Simulation summary

At the DFT (r2SCAN) level, Y3BiS2 [#164] shows a CIELAB lightness of 68, an a* (CIELAB colour) of 14, a b* (CIELAB color) of 20 and a chroma C* of 24. According to DFT (r2SCAN), La2Au4Ga3Si [#115] has a CIELAB lightness of 79, an a* (CIELAB colour) of -3, a b* (CIELAB color) of 5 and a chroma C* of 5.